DFT results

| Crystal | System | Functional | VBM depth below vacuum [eV] |
|---|---|---|---|
| CdBr2 | sheet | PBE+D3(BJ) | 7.2 |
| In5GaTe6 | sheet | r²SCAN+rVV10 | 5.6 |